With anisotropic Eliashberg theory in r²SCAN, we obtain for Tc2RuSi2 [I4/mmm] a superconducting temperature by anisotropic Eliashberg theory in r2SCAN of 4.3 K.

Calculations on Rb4(TeO3)Te [P3m1] with r²SCAN with independent particles and HSE06's gap, where absorption reaches 1 per μm (remark: by direct transitions alone, 0.04 eV above the indirect gap) yield a photon energy at which absorption reaches 1 per μm of 3.54 eV.

With r²SCAN+rVV10, we obtain for triclinic LiAs3O4Cl2 [P1] a net magnetic moment of 0.00 μB per atom.

Calculations on monoclinic RbYHgS3 [P21/m] with r²SCAN+rVV10 (remark: without LO-TO splitting) yield a highest zone-center phonon frequency of 393 cm⁻¹.

With G0W0 with spin-orbit coupling, we obtain for scheelite-type CaWO4 a calculated band gap of 6.46 eV.

With DFT-r2SCAN, we obtain for triclinic LiZnI6Br [P1] a density of 4.22 g/cm³ and a cohesive energy of 1.89 eV/atom.

Calculations on Sb3O5F3 [P1] with r²SCAN+D4 yield a net magnetic moment of 0.00 μB per atom.

Calculations on rhombohedral ordered Na0.2Li0.8 [R-3m] with anisotropic Eliashberg theory in PBEsol yield a superconducting temperature by anisotropic Eliashberg theory of 0.0 K.

Calculations on orthorhombic Ho2SeS2 [Immm] with r²SCAN+rVV10 yield a volume of 26.7 Å³ per atom.

With DFT-r2SCAN, we obtain for tetragonal TiMnAl2 [P4/mmm] (remark: the magnetic order is undecided) a net magnetic moment of 0.77 μB per atom.

With vdW-DF-cx, we obtain for RbBi [Pmma] a density of 6.51 g/cm³, an energy above competing phases of 32 meV/atom and a states at Fermi level of 0.22 per eV per atom.

With HSE06+D3, we obtain for monoclinic CsGe2Br5 [P21/m] a calculated least direct gap of 2.73 eV, a density of 4.26 g/cm³ and an energy above competing phases of 13 meV/atom.